Simulation summary

compound, symmetry, system, method, remark, result
amorphous In₂O₃, -, "O atom (neighbours In at 2.15 Å (which has 5 O), In at 2.22 Å (6 O), In at 2.23 Å (5 O), In at 2.33 Å (6 O)), pristine, quenched model 5, 1 eV broadening, energies calibrated against the measured ZnO peak", r2SCAN with half a core hole, such values missed their lab check; a learned potential made the glass, X-ray absorption onset E_onset at the O K edge (0.25 Mb criterion) 531.42 eV; intensity-weighted mean energy of the O K-edge absorption (528–548 eV) 537.83 eV; O K-edge XANES peak energy (peak 1 of 4) 533.7 eV; absorption peak position E_peak at the O K edge (peak 2 of 4) 535.5 eV; O K-edge XANES peak position (peak 3 of 4) 537.7 eV; position of the 4th of 4 absorption peaks at the O K edge 540.5 eV
the Σ9 (221)[1-10] symmetric tilt grain boundary in fcc Cu, -, "pulled along its normal at 0 K with the lateral lattice held, 40-site bicrystal 2.5 Å across at its narrowest with boundaries 12 Å apart, 450 eV cutoff, strain counted from the clean bicrystal's length, tension positive", PBEsol, not fully relaxed, normal stress σ at a strain of 21% 11.7 GPa
silylation channel of the gas-phase InCl₃ + Si₂Cl₆ reaction leading to In(SiCl₃)Cl₂ + SiCl₄, -, -, r2SCAN-D4//ωB97X-D3(BJ), not checked against measurements, enthalpy of the singlet transition state relative to the separated reactants at 298 K 131.6 kJ mol⁻¹
amorphous In-Ga-Zn oxide (In:Ga:Zn = 1:4:1), -, "Ga atom (bonded to 5 O; 3.85 Å from the defect) at an O vacancy (charge 0; the missing O was bonded to 1 In, 1 Ga and 2 Zn; nearest metals Zn at 1.7 Å, In at 1.7 Å, Zn at 1.8 Å, Ga at 2.4 Å and Ga at 3.6 Å)", HSE06 on r2SCAN geometries, such values missed their lab check; a learned potential made the glass, ⁷¹Ga quadrupole coupling C_Q (eQV_zz/h) 15.1 MHz
WOF₄/CH₃OH thermal ALD process for W on W(110), -, "doses: 10 Pa for 2 s then 100 Pa for 10 s, with 5 s purges", a mean-field microkinetic model on r2SCAN+rVV10//rev-vdW-DF2 (worse than guessing on published processes), "this model missed its lab check; saturation is unsure, as dense layers rebuild the surface; no growth of W, with solid C favoured; that may be false, as this functional puts deposition too far uphill", net W growth per cycle at 100 °C 0.00 atoms/nm²; net W growth per cycle at 300 °C 0.00 atoms/nm²; net W growth per cycle at 400 °C 0.00 atoms/nm²
"SiH₃N(CH₃)₂ adsorbed on (112)-oriented, Si-terminated tetragonal WSi₂ after prior adsorption of 6.4 Br atoms/nm²", -, periodic surface cell of 1.24 square nanometres, optB88-vdW//rev-vdW-DF2, the same calculation in rev-vdW-DF2 missed its lab check on clean surfaces; the surface itself rearranges; the layer has a lower arrangement that the search missed; it binds differently on the clean surface, adsorption energy penalty vs. the clean surface (positive = weaker binding) 0.76 eV
SiO₂ on Si₀.₇₅Ge₀.₂₅(110) pseudomorphic to Si, -, "Si atom (bonded to 1 P at 2.34 Å, 2 Si at 2.35 to 2.36 Å and 1 Ge at 2.45 Å; bonded to the added P; 0.8 Å into the Si0.75Ge0.25 from the interface) at a Si dangling bond (backed by two O and one Si) with P in place of the Si (charge 0; 1.5 Å into the amorphous SiO2 from the interface) in a stack", r2SCAN ΔSCF on HSE06 geometries, atoms' shifts narrowly missed their lab check; one small model of the interface; the frozen core made Si's shifts 12% too large in test molecules, Si 2p core-level shift relative to the same atom in the defect-free structure 0.08 eV
reactant complex of the gas-phase insertion Si(CH3)3(N(CH3)2) + GeH2 → CH3GeH2Si(CH3)2N(CH3)CH3, -, spin multiplicity 1, PW6B95-D3(BJ)//ωB97X-D3(BJ), not checked against measurements, relative enthalpy at 298 K (vs. separated reactants) -111.1 kJ mol⁻¹
"bare, unpassivated (101̄0) AlN", -, "surface Al atom (bonded to 4 N; level with the adsorbate-free surface's top heavy atom) beside reacted F2 (split into 2 × F (on Al)), adsorbate coverage of 1.08 per nm²", r2SCAN ΔSCF on r2SCAN+rVV10 geometries, "its lab check passed, but had no case like this; its calibration, in a metal, may not carry over; other products may be lower", "Al 2p3/2 BE (vs. E_vac of the adsorbate-free surface, one-point calibration to experiment) 77.83 eV"
β-Ga2O3, C2/m, "Pd on Ga's site, charge 0, spin 1/2, on the Ga site with 6 O at a mean 2.00 Å, about C1 symmetry, nucleus: Ga with 6 O at 1.89 to 2.10 Å, 3.08 Å from the atom with the most spin", DD-PBE0 on HSE06 geometries, -, ⁶⁹Ga quadrupole coupling constant -10.3 MHz; Voronoi atomic spin population ρ 0.000 electrons
Al, Fm-3m, "Mn-O pair (Mn on Al's site and interstitial O), 108-site supercell", RPBE on rescaled r2SCAN geometries, "not checked against measurements; may not be converged with the k-mesh; only an order of magnitude, with no vibrational entropy", "base-10 logarithm of the mass-action constant for pair formation at 100 °C (dilute solution, concentrations per host atom) 1.4; base-10 logarithm of the mass-action constant for pair formation at 400 °C (dilute solution, concentrations per host atom) 1.3"
"single iron adatom at an A-type step, with its square microfacet, on Hf(0001)", -, -, transition-state theory on RPBE with PBEsol's prefactor, the same calculation in r2SCAN+rVV10 missed its lab check on barriers; the program warned about an electronic state; functionals disagree on its spin; the slab's magnetism may be an artefact, "hopping rate per path along the step edge, at its foot, at 25 °C 2.4 s⁻¹; hopping rate per path along the step edge, at its foot, at 100 °C 720 s⁻¹; hopping rate per path along the step edge, at its foot, at 250 °C 470000 s⁻¹; hopping rate per path along the step edge, at its foot, at 400 °C 1.7e+07 s⁻¹"